{"compound": "MgHf2O5", "space_group": "Cmcm", "method": "DFT (PBEsol)", "mass per unit volume [g/cm^3]": 7.329, "mean nearest-neighbor separation [Å]": 2.008, "a [Å]": 3.935, "unit-cell parameter b [Å]": 10.26, "unit-cell parameter c [Å]": 10.36, "average of the 6 shortest interatomic distances from the Hf site [Å]": 2.080}
{"compound": "TaNb6C7", "space_group": "R-3m, #166", "method": "DFT (PBE)", "mass per unit volume [g/cm^3]": 8.658, "mean nearest-neighbor separation [Å]": 2.238, "a [Å]": 3.170, "unit-cell parameter c [Å]": 54.38, "average of the 6 shortest interatomic distances from the C site [Å]": 2.242}
{"compound": "AlB3Sb4", "space_group": "C2/m, #12", "method": "r2SCAN+D3(BJ)", "mass per unit volume [g/cm^3]": 5.671, "mean nearest-neighbor separation [Å]": 2.223, "a [Å]": 26.24, "unit-cell parameter b [Å]": 3.664, "unit-cell parameter c [Å]": 6.661, "lattice angle β of the conventional cell [°]": 91.94}
{"compound": "ordered Ga0.5In0.5N", "space_group": "P4/mmm, #123", "method": "DFT (PBE)", "mass per unit volume [g/cm^3]": 7.636, "mean nearest-neighbor separation [Å]": 2.257, "a [Å]": 3.200, "unit-cell parameter c [Å]": 4.515, "average of the 6 shortest interatomic distances from the In site [Å]": 2.261}
{"compound": "Y2S2Te", "space_group": "I41md", "method": "DFT (PBE)", "mass per unit volume [g/cm^3]": 3.120, "mean nearest-neighbor separation [Å]": 2.689, "a [Å]": 7.852, "unit-cell parameter c [Å]": 12.76, "average of the 4 shortest interatomic distances from the Y site [Å]": 2.704}
{"compound": "Au4PbSnP4", "space_group": "Amm2, #38", "method": "DFT (PBE)", "mass per unit volume [g/cm^3]": 9.551, "mean nearest-neighbor separation [Å]": 2.415, "a [Å]": 11.37, "unit-cell parameter b [Å]": 3.277, "unit-cell parameter c [Å]": 11.55, "average Sn-site bond length (first coordination sphere) [Å]": 2.865}
{"compound": "lead chloride", "space_group": "P42/mnm, #136", "lab value": "PbCl2 (Pnma): density 5.85 g/cm³ (specific gravity)", "method": "r2SCAN meta-GGA", "mass per unit volume [g/cm^3]": 4.581, "mean nearest-neighbor separation [Å]": 2.889, "a [Å]": 6.746, "unit-cell parameter c [Å]": 4.430, "average of the 2 shortest interatomic distances from the Cl site [Å]": 2.897}
{"compound": "PdAgSn8", "space_group": "C222, #21", "method": "DFT (PBEsol)", "mass per unit volume [g/cm^3]": 7.981, "mean nearest-neighbor separation [Å]": 2.792, "a [Å]": 6.473, "unit-cell parameter b [Å]": 11.52, "unit-cell parameter c [Å]": 6.496, "average of the 8 shortest interatomic distances from the Ag site [Å]": 2.879}
{"compound": "AlB2P3", "space_group": "Cmcm", "system": "at 4 GPa", "method": "rev-vdW-DF2", "mass per unit volume [g/cm^3]": 2.922, "mean nearest-neighbor separation [Å]": 1.996, "smallest first-neighbour distance of aluminum [Å]": 2.462, "maximum first-shell Al–neighbour separation r_max [Å]": 2.496, "volume change [%]": -23.78}
{"compound": "MnBr2", "space_group": "C2/m", "lab value": "MnBr2 (P-3m1): density 4.385 g/cm³ (298 K, specific gravity 25/4 C)", "method": "rVV10", "mass per unit volume [g/cm^3]": 4.432, "mean nearest-neighbor separation [Å]": 2.702, "a [Å]": 6.699, "unit-cell parameter b [Å]": 3.866, "unit-cell parameter c [Å]": 6.607, "lattice angle β of the conventional cell [°]": 109.9}
{"compound": "Fe5Co3Ni2", "space_group": "P4/mmm, #123", "method": "DFT (PBEsol)", "mass per unit volume [g/cm^3]": 8.658, "mean nearest-neighbor separation [Å]": 2.427, "a [Å]": 2.680, "unit-cell parameter c [Å]": 15.31, "average of the 12 shortest interatomic distances from the Ni site [Å]": 2.543}
{"compound": "HgZrH6", "space_group": "R-3m, #166", "method": "DFT (PBEsol)", "mass per unit volume [g/cm^3]": 7.529, "mean nearest-neighbor separation [Å]": 2.012, "a [Å]": 3.212, "unit-cell parameter c [Å]": 22.05, "average of the 8 shortest interatomic distances from the Hg site [Å]": 2.518}